We ran DFT-r2SCAN on AsIO5 [Cc, No. 9] and found that its per-atom electron population of the occupied O(2p) states is 4.8 and its O 2p-band center vs. VBM (occupied states) is -2.63 eV. When SrCaCu2Zn2 [P-3m1, No. 164] is calculated with DFT-r2SCAN (remark: metallic, and in good metals electrons carry most of the heat), the B/G is 2.81, the speed of longitudinal sound waves is 3.83 km/s, the shear wave velocity is 1.88 km/s, the mean sound velocity v_m is 2.11 km/s, the Θ_D is 224 K and the κ_ph,min is 0.54 W/mK. When Sc2Rh3Si [P6_3/mmc, No. 194] is calculated with DFT-r2SCAN, the ε″ (interband, 3 eV) is 15 and the ε″ (interband, 5 eV) is 7.0. When WTeBr9 [P2_1/m, No. 11] is calculated with r²SCAN+U+rVV10, the shear modulus is 6.2 GPa, the elastic modulus (E) is 15.8 GPa, the Poisson's ratio is 0.28, the mass per unit volume is 4.82 g/cm^3, the modulus of hydrostatic compression is 11.9 GPa and the universal anisotropy index (5G_V/G_R + K_V/K_R − 6) is 1.5. When KSeF6 [R-3m, No. 166] is calculated with r²SCAN shifted to the HSE06 gap, the calculated optical absorption onset relative to E_g is 0.03 eV, the direct absorption edge (α = 10 μm⁻¹) is 1.91 eV, the direct absorption coefficient at 589 nm is 2.0 per μm and the photovoltaic efficiency limit of a 0.5 μm film from direct optical transitions is 11.4 %. We ran DFT-r2SCAN on Pt7ZnGe2 [I4/mmm] and found that its per-atom electron population of the occupied Ge(4p) states is 2.8 and its barycentre of the filled part of the Ge 4p band referenced to the Fermi energy is -5.16 eV. We ran r²SCAN+rVV10 on La5Se5S [C2/m, No. 12] and found that its minimum La–S interatomic distance is 2.93 Å and its minimum La–Se interatomic distance is 2.94 Å. We ran DFT-r2SCAN on BiGaF6 [R-3, No. 148] and found that its first-order pressure coefficient of the electronic gap is 27.2 meV/GPa, its calculated bandgap volume deformation potential α_V is -0.47 eV, its calculated slope of the minimum direct gap vs. ln(V/V_0) is -0.30 eV and its modulus of hydrostatic compression is 17.4 GPa. When CuHgI3 [C2/m, No. 12] is calculated with r²SCAN+rVV10, the minimum Cu–I interatomic distance is 2.51 Å and the minimum Hg–I interatomic distance is 2.74 Å. We ran r²SCAN+U+rVV10 on Na2CeTiCl8 [P2/m, No. 10] and found that its average Bader charge of Na is 0.89 e, its average Bader charge of Ce is 2.09 e, its average Bader charge of Ti is 1.94 e and its average Bader charge of Cl is -0.73 e. When BaRh6SiSb3 [P-6m2, No. 187] is calculated with DFT-r2SCAN, the average Bader charge of Ba is 1.16 e, the average Bader charge of Rh is -0.44 e, the average Bader charge of Si is 0.79 e and the average Bader charge of Sb is 0.22 e. When TlAgVI6 [C2] is calculated with r²SCAN+U+rVV10, the calculated band gap is 0.15 eV. When C8H5LiO4 [P2_1/c, No. 14] is calculated with r²SCAN+rVV10, the electron band mass is 4.70 m0. When Ba4AlSbO8 [Cmmm, No. 65] is calculated with DFT-r2SCAN, the average Bader charge of Ba is 1.54 e, the average Bader charge of Al is 2.58 e, the average Bader charge of Sb is 2.98 e and the average Bader charge of O is -1.47 e. We ran DFT-r2SCAN on YMg11Au [C2/m] and found that its absorption cross section per particle volume (C_abs/V) for a small sphere immersed in water, 400 to 700 nm is 11 μm²/μm³ and its absorption cross section per particle volume (C_abs/V) for a small sphere immersed in water, 700 to 1350 nm is 3.1 μm²/μm³. We ran DFT-r2SCAN on Sc4GeSe3 [I4/mmm, No. 139] and found that its g(E_F) is 0.41 per eV per atom.